Computed values

An O atom (bonded to 2 In and 2 Zn at 1.98 to 2.20 Å) in low-density amorphous InGaZnO4 (4.75 g/cm³) (defect-free, quenched sample 2) was studied in r2SCAN with semicore states (remark: such values missed their lab check; a learned potential made the glass), where its quadrupole coupling C_Q of ¹⁷O equals -2.46 MHz.